compound; space group; functional; computed energy gap [eV]
tetragonal Ba3In2O5Se; P4/mmm; B1WC; 1.35